First-principles data

Task: estimate the transition-state theory on ωB97M-V//r2SCAN+rVV10 result for the reaction O-Hf(C5H5)(NMe2)2* + NH3 → O-Hf(C5H5)(NH2)(NMe2)* + HNMe2 (co-reactant's ligand exchange; following O-H* + HfCp(NMe2)3 → O-Hf(C5H5)(NMe2)2* + HNMe2; the grafted Hf is bonded to one O of the surface) on α-cristobalite SiO2(101) with 4.9 single silanols per nm² (1.63 nm² cell) (remark: r2SCAN+rVV10 missed its lab check on barriers; a higher saddle may lie on the way; a lower path may exist).
Answer: log10 of the rate constant in s⁻¹ from the adsorbed state at 300 °C 3.2 and log10 of the rate constant in s⁻¹ from the adsorbed state at 400 °C 4.5

Q: What does transition-state theory on rev-vdW-DF2//r2SCAN+rVV10 give for the reaction Sc (adatom) + Al (top layer) → Sc (top layer) + Al (adatom) (an adatom's exchange into the top layer) on clean AlN(101̄0) surface (1.23 nm² supercell) (remark: not checked against measurements)?
A: The common logarithm of the reaction rate constant over the barrier (s⁻¹) at T = 1100 °C is 7.6, the common logarithm of the reaction rate constant over the barrier (s⁻¹) at T = 1350 °C is 8.5 and the common logarithm of the reaction rate constant over the barrier (s⁻¹) at T = 1600 °C is 9.1.

Q: What does transition-state theory on rev-vdW-DF2//r2SCAN+rVV10 give for the reaction H* + H* → H2(g) (recombinative desorption) at the two atoms of one dimer (Si-H and Sn-H) on otherwise clean Si(001)-2×1 (2.36 nm² cell) (remark: r2SCAN+rVV10 missed its lab check on barriers; the surface rearranged as it relaxed)?
A: The common logarithm of the reaction rate constant over the barrier (s⁻¹) at T = 400 °C is 3.5, the common logarithm of the reaction rate constant over the barrier (s⁻¹) at T = 600 °C is 5.8, the common logarithm of the reaction rate constant over the barrier (s⁻¹) at T = 800 °C is 7.2 and the common logarithm of the reaction rate constant over the barrier (s⁻¹) at T = 1000 °C is 8.2.

Q: What does transition-state theory on HSE06-D3(BJ)//r2SCAN+rVV10 give for the reaction GeH3* → GeH2* + H* (decomposition of an adsorbed fragment; the group's H moves to a surface Si atom that is two bonds from its site, and its Ge atom bonds to a surface Si atom that is bonded to its site) at the two atoms of one dimer (Si-GeH3 and Si-H) on otherwise clean Si(001)-2x1 strained in plane by +3.0% (2.51 nm² supercell) (remark: r2SCAN+rVV10 missed its lab check on barriers; a bare dimer is flat rather than buckled in some state; on this stretched face a flat dimer may be lower; the path was followed in a higher electronic state)?
A: The common logarithm of the reaction rate constant over the barrier (s⁻¹) at T = 400 °C is 7.3, the common logarithm of the reaction rate constant over the barrier (s⁻¹) at T = 600 °C is 8.4, the common logarithm of the reaction rate constant over the barrier (s⁻¹) at T = 800 °C is 9.1 and the common logarithm of the reaction rate constant over the barrier (s⁻¹) at T = 1000 °C is 9.6.

Q: What does transition-state theory on ωB97M-V//r2SCAN+rVV10 give for the etch step *Al + *OH + HF(g) + NH3(g) → *Al-F + H2O(g) + NH3(g) (HF turning OH into H2O, with NH3 as the proton's relay) on amorphous Al₂O₃ surface with 7.2 OH nm⁻² (1.11 nm² supercell) (remark: not checked against measurements; a barrierless path may exist; one patch of a glass that a learned potential made; the products lie above the transition state; the surface is metastable, as it has a lower form)?
A: The log10 of the rate constant (s⁻¹) from the adsorbed state at 25 °C is 7.5, the log10 of the rate constant (s⁻¹) from the adsorbed state at 250 °C is 9.7 and the log10 of the rate constant (s⁻¹) from the adsorbed state at 600 °C is 10.8.

Task: estimate the transition-state theory on r2SCAN+rVV10 result for the reaction SiH2Cl2(g) → SiH2Cl* + Cl* (dissociative adsorption) at two neighbouring rebonded atoms at a step's foot (bare Ge and bare Ge) on otherwise H-covered Si(001)-2×1 with rebonded SB steps (4.73 nm² cell) (remark: this method missed its lab check on barriers).
Answer: log10 of the rate constant in s⁻¹ from the adsorbed state at 800 °C 11.2 and log10 of the rate constant in s⁻¹ from the adsorbed state at 1000 °C 11.3

Task: estimate the transition-state theory on rev-vdW-DF2//r2SCAN+rVV10 result for the reaction O-Hf(NEtMe)3* + H2O → O-Hf(NEtMe)2(OH)* + HNEtMe (co-reactant's ligand exchange; following O-H* + Hf(NEtMe)4 → O-Hf(NEtMe)3* + HNEtMe; the grafted Hf is bonded to two O and one OH of the surface) on hydroxylated m-ZrO₂(001) with 7.5 bridging OH groups per nm² (1.07 nm² supercell) (remark: r2SCAN+rVV10 missed its lab check on barriers; a higher saddle may lie on the way; the barrier may be largely the molecule's release from another site).
Answer: log10 of the rate constant in s⁻¹ from the adsorbed state at 300 °C 6.0 and log10 of the rate constant in s⁻¹ from the adsorbed state at 400 °C 6.9

Q: What does transition-state theory on rev-vdW-DF2//r2SCAN+rVV10 give for the reaction N2H4 → NH2* + NH2* (dissociative adsorption) on unpassivated Ir(111) surface (1.02 nm² supercell) (remark: r2SCAN+rVV10 missed its lab check on barriers)?
A: The log10 of the rate constant in s⁻¹ from the adsorbed state at 100 °C is 10.6, the log10 of the rate constant in s⁻¹ from the adsorbed state at 200 °C is 11.1, the log10 of the rate constant in s⁻¹ from the adsorbed state at 300 °C is 11.5 and the log10 of the rate constant in s⁻¹ from the adsorbed state at 400 °C is 11.7.